Compound; Space group; Case; Method; Remark; Result
indium gallium zinc oxide (InGaZnO4); P2/m, monoclinic; Al(Ga)-Sn(Ga), Ga and Zn ordered in rows, charge +1, atom: Sn with 5 O at 1.98 to 2.12 Å, part of the defect; r²SCAN ΔSCF; such values missed their lab check, which had only other elements; "Sn 3d core-level shift with respect to Sn_Ga in the +1 charge state 0.02 eV; initial-state Sn 3d binding-energy shift with respect to the Sn_Ga defect with charge +1 0.01 eV; final-state relaxation contribution to the Sn 3d BE shift (reference: Sn on the Ga sublattice at charge +1) 0.01 eV"
amorphous In-Ga-Zn oxide (In:Ga:Zn = 3:1:1); -; "In atom (bonded to 6 O; 2.73 Å from the defect) at interstitial H (charge +1; as a hydroxyl; nearest metals In at 2.6 Å, In at 2.7 Å, Zn at 2.9 Å, In at 2.9 Å and In at 3.1 Å)"; r²SCAN; "such values missed their lab check, which had only other elements; a learned potential made the glass"; "¹¹⁵In quadrupolar coupling constant C_Q -235 MHz; quadrupole asymmetry parameter η 0.38"
clean (0001) face of Al2O3 in the alpha phase; -; "C atom (bonded to H and 2 C; one of 5 alike) of intact adsorbed aniline, surface concentration Γ = 0.73 nm⁻²"; HSE06 ΔSCF on r²SCAN+rVV10 geometries; not checked against measurements; core-level C 1s binding-energy shift (relative to C bonded to H and 2 C in gaseous aniline, 1.39 and 1.39 Å from its heavy neighbours) 1.05 eV
elemental silicon (Si); -; point defect Ir(i), most favourable atomic arrangement for each defect charge; HSE06; -; "P_min (q = 0), lowest principal value of the elastic dipole tensor P_ij (P > 0 for expansion) 5.1 eV; intermediate eigenvalue of the elastic dipole tensor in charge state 0 (positive for lattice expansion) 6.2 eV; highest principal component of the elastic dipole tensor, P_max (charge state 0, positive for expansion of the host) 10.2 eV"